## unsupported 5-cation-layer (111) slab cleaved from ferroelectric o-ZrO₂ (Pca21), P_s along c, 2 × (F⁻ adsorbed on the + face, F replacing O on the − face) per cell of area 46 Å²
r2SCAN on r2SCAN+rVV10 geometries results
remark: not checked against measurements
energy of the crystal that it was cut from relative to the bulk monoclinic (P21/c) phase: 50.0 meV per cation
vacuum level at the polarization's positive face minus that at its negative face: 0.01 eV

## freestanding (101)-oriented tetragonal HfO₂ (P42/nmc) thin film with a thickness of 2 cation layers, orientation given for a 3.6 × 3.6 × 5.2 Å bulk cell, each surface carrying 4 adsorbed H₂O per 45 Å²
LDA on r2SCAN+rVV10 geometries results
remark: not checked against measurements
energy of the crystal that it was cut from relative to the bulk monoclinic (P21/c) phase: 114.6 meV per cation